Formula & Space group & Case & Functional & Remark & Result \\
\hline
SiO2 & P3121 & (10-10) surface, α-quartz structure, 17.0 Å slab, relaxed in the 1×1 cell, a corrugated cut whose sides interlock by 1.15 Å, with O outermost on both sides & DFT-r2SCAN & the slab may have begun to change phase, so it may depend on the thickness; may depend on the slab's thickness; on a k-mesh that may miss the band edges & calculated band gap E$_{g}$ of the slab (surface states included) 4.19 eV \\
rearranged form of fluorinated wurtzite ZnO(10-10), with F & - & recoil ejection of O from the surface, O recoil perpendicular to and away from the surface, site 1.73 Å below the outermost atom, 3 O–Zn surface bonds, cell area 1.34 nm², 0 K & DFT-r2SCAN & on a coarse k-mesh that may miss the band edges & calculated band gap E$_{g}$ of the slab prior to recoil 1.81 eV \\
Si(111):H (1 H per top Si) + 1.7 HCl/nm² & - & recoil ejection of H from the surface, T = 0 K, cell area A = 1.15 nm², outward recoil ⊥ surface, outermost H bound to 1 surface Si & DFT-r2SCAN & on a coarse k-mesh that may miss the band edges & calculated band gap E$_{g}$ of the slab prior to recoil 1.53 eV \\